Computed values

* GaSrGeH in No. 156: r2SCAN mass per unit volume 5.00 g/cm³, formation energy with respect to competing phases -51 meV atom⁻¹, crystal binding energy relative to isolated atoms 3.30 eV atom⁻¹
* ReAlBi2O8 in No. 6: r2SCAN mass per unit volume 6.98 g/cm³, crystal binding energy relative to isolated atoms 5.08 eV atom⁻¹
* SnY2Si2 in No. 127: r2SCAN mass per unit volume 5.26 g/cm³, crystal binding energy relative to isolated atoms 4.87 eV atom⁻¹, DOS(E_F) 0.41 per eV per atom
* Zn3Cd12Hg2La2 in No. 12: r2SCAN mass per unit volume 9.00 g/cm³, formation energy with respect to competing phases 34 meV atom⁻¹, crystal binding energy relative to isolated atoms 1.60 eV atom⁻¹, DOS(E_F) 0.27 per eV per atom
* PbCl2-type BaBrCl in Pnma: r2SCAN+rVV10 mass per unit volume 4.54 g/cm³, formation energy with respect to competing phases -21 meV atom⁻¹, crystal binding energy relative to isolated atoms 4.50 eV atom⁻¹ [measured: BaBrCl (Pnma): density = 4.5 g/cm³ (Eu-doped)]
* In2Pd3Ba in No. 183: r2SCAN mass per unit volume 8.62 g/cm³, formation energy with respect to competing phases -43 meV atom⁻¹, crystal binding energy relative to isolated atoms 3.90 eV atom⁻¹, DOS(E_F) 0.28 per eV per atom
* In4SiF8 in No. 2: r2SCAN mass per unit volume 4.84 g/cm³, formation energy with respect to competing phases 15 meV atom⁻¹, crystal binding energy relative to isolated atoms 4.11 eV atom⁻¹
* LiBF4 in No. 4: r2SCAN mass per unit volume 2.49 g/cm³, crystal binding energy relative to isolated atoms 5.06 eV atom⁻¹ [measured: LiBF4 (orthorhombic): density = 1.967 g/cm³]
* PbLaSbTe in No. 123: r2SCAN+rVV10 mass per unit volume 7.13 g/cm³, crystal binding energy relative to isolated atoms 4.17 eV atom⁻¹, DOS(E_F) 0.019 per eV per atom
* SnOF2 in No. 15: r2SCAN+rVV10 mass per unit volume 5.46 g/cm³, formation energy with respect to competing phases 53 meV atom⁻¹, crystal binding energy relative to isolated atoms 4.37 eV atom⁻¹ [measured: SnOF2 (cubic): density = 4.77 g/cm³]
* GaRbO2 in No. 122: r2SCAN mass per unit volume 4.76 g/cm³
* Ti2CH in No. 166: r2SCAN mass per unit volume 4.45 g/cm³, formation energy with respect to competing phases 16 meV atom⁻¹, crystal binding energy relative to isolated atoms 5.62 eV atom⁻¹, DOS(E_F) 0.44 per eV per atom
* Nb2SrBaO7 in No. 36: r2SCAN mass per unit volume 5.46 g/cm³, crystal binding energy relative to isolated atoms 6.51 eV atom⁻¹
* ordered KBr0.5Cl2.5 in No. 12: r2SCAN+rVV10 mass per unit volume 2.44 g/cm³
* CaBrCl in Pca21: r2SCAN+rVV10 mass per unit volume 2.91 g/cm³, formation energy with respect to competing phases 11 meV atom⁻¹, crystal binding energy relative to isolated atoms 4.21 eV atom⁻¹
* HgS2C2N2 in No. 12: r2SCAN mass per unit volume 3.65 g/cm³, formation energy with respect to competing phases 358 meV atom⁻¹, crystal binding energy relative to isolated atoms 4.17 eV atom⁻¹ [measured: density = 3.71 g/cm³ (monoclinic, 298 K)]
* IrLaAs in No. 109: r2SCAN mass per unit volume 10.14 g/cm³, formation energy with respect to competing phases 56 meV atom⁻¹, crystal binding energy relative to isolated atoms 5.81 eV atom⁻¹, DOS(E_F) 0.52 per eV per atom
* ordered Hg0.25Zn0.75Te in No. 215: r2SCAN+rVV10 mass per unit volume 6.34 g/cm³, formation energy with respect to competing phases 10 meV atom⁻¹, crystal binding energy relative to isolated atoms 2.41 eV atom⁻¹
* Zr2Ge2SbTe in No. 11: r2SCAN mass per unit volume 7.43 g/cm³, formation energy with respect to competing phases 13 meV atom⁻¹, crystal binding energy relative to isolated atoms 4.75 eV atom⁻¹, DOS(E_F) 0.27 per eV per atom
* SnRh2Mg in No. 225: r2SCAN mass per unit volume 9.34 g/cm³, formation energy with respect to competing phases -48 meV atom⁻¹, crystal binding energy relative to isolated atoms 4.63 eV atom⁻¹, DOS(E_F) 0.40 per eV per atom
* TiPbS3 in No. 14: r2SCAN mass per unit volume 5.26 g/cm³, crystal binding energy relative to isolated atoms 4.42 eV atom⁻¹ [measured: TiPbS3 (tetragonal): density = 5.6 g/cm³ (experimental density)]
* Sr3Ga2TiO8 in Pm: r2SCAN mass per unit volume 5.36 g/cm³, formation energy with respect to competing phases 25 meV atom⁻¹, crystal binding energy relative to isolated atoms 5.63 eV atom⁻¹
* MgAl3ZrN5 in R3m: r2SCAN mass per unit volume 3.91 g/cm³, formation energy with respect to competing phases 88 meV atom⁻¹, crystal binding energy relative to isolated atoms 5.75 eV atom⁻¹
* TcY2H6 in No. 225: PBEsol mass per unit volume 5.36 g/cm³, DOS(E_F) 0.51 per eV per atom